{"compound": "tetragonal Cu9Al2Ge", "space_group": "P4/mmm", "method": "r2SCAN meta-GGA", "Cu 3d PDOS per atom integrated over occupied states": 9.7, "occupied Cu 3d band centre relative to E_F [eV]": -3.53, "Al 3p PDOS per atom integrated over occupied states": 2.7, "occupied Al 3p band centre relative to E_F [eV]": -4.16, "Ge 4s PDOS per atom integrated over occupied states": 1.6, "occupied Ge 4s band centre relative to E_F [eV]": -9.20}
{"compound": "monoclinic Ca2GaBiAs", "space_group": "P21/m", "method": "r2SCAN+rVV10", "Ga 4s PDOS per atom integrated over occupied states": 1.3, "occupied Ga 4s band centre relative to E_F [eV]": -6.74, "Ga 4p PDOS per atom integrated over occupied states": 2.4, "Bi 6s PDOS per atom integrated over occupied states": 1.7, "occupied Bi 6s band centre relative to E_F [eV]": -11.03, "Bi 6p PDOS per atom integrated over occupied states": 3.9}